DFT results

monoclinic ordered MgS0.4Se0.2Te0.4 (space group Cm)
functional: PET-OMat-S (machine-learned potential)
θ_D from the mean sound velocity: 255.9 K

LuTi2Al4 (space group I4/mmm)
functional: DFT-PBEsol
θ_D from the mean sound velocity: 460.6 K

rhombohedral CdBe3STe3 (space group R3m)
functional: DFT-PBEsol
θ_D from the mean sound velocity: 287.4 K

RbMgCsF4 (space group I4mm)
functional: DFT-PBEsol
θ_D from the mean sound velocity: 260.0 K